DFT results

We ran r2SCAN on a (211)-oriented cubic ordered Mg0.75Zn0.25S surface (space group P-43m) and found that its E_surf is 0.89 J/m^2.

When a (101)-oriented orthorhombic BaSb2Zn surface (space group Pnma) is calculated with r2SCAN, the E_surf is 0.46 J/m^2.

We ran r2SCAN on the (001) surface of LaPd8Cu4 (space group I4/mmm) and found that its E_surf is 1.60 J/m^2.

We ran r2SCAN+rVV10 on a (0001)-oriented trigonal FeGa2Se4 surface (space group P-3m1) and found that its E_surf is 0.13 J/m^2.

When a (11-1)-oriented monoclinic As2BK3 surface (space group C2/c) is calculated with r2SCAN, the E_surf is 0.23 J/m^2.

We ran r2SCAN on a (001)-oriented tetragonal DyIr2Si2 surface (space group P4/nmm) and found that its E_surf is 1.86 J/m^2.

We ran r2SCAN on a (001)-oriented orthorhombic CaIn4Rh surface (space group Pmma) and found that its E_surf is 0.86 J/m^2.

When a (102)-oriented orthorhombic FeMn3 surface (space group Pmmm) is calculated with r2SCAN+rVV10, the E_surf is 2.19 J/m^2.

When a (130)-oriented orthorhombic CsHgNdTe3 surface (space group Cmcm) is calculated with r2SCAN+rVV10, the E_surf is 0.35 J/m^2.

We ran r2SCAN+rVV10 on a (100)-oriented monoclinic CdCu2SSnTe3 surface (space group Cm) (remark: may be polar) and found that its E_surf is 0.50 J/m^2.

We ran r2SCAN on a (150)-oriented orthorhombic LaNiSi2 surface (space group Cmcm) (spin-paired calculation) and found that its E_surf is 1.35 J/m^2.

When the (201) surface of Fe3Al8 (space group C2/c) is calculated with r2SCAN, the E_surf is 1.54 J/m^2.

When the (110) surface of orthorhombic ZnSnN2 (space group Pna21) is calculated with r2SCAN+rVV10 (remark: may be polar), the E_surf is 1.82 J/m^2.

When a (101)-oriented orthorhombic AlYZn11 surface (space group Imm2) is calculated with r2SCAN, the E_surf is 1.05 J/m^2.

When a (211)-oriented cubic AlFe4Y surface (space group F-43m) is calculated with r2SCAN, the E_surf is 1.74 J/m^2.

We ran r2SCAN on a (211)-oriented C15 GdNi2 surface and found that its E_surf is 1.61 J/m^2.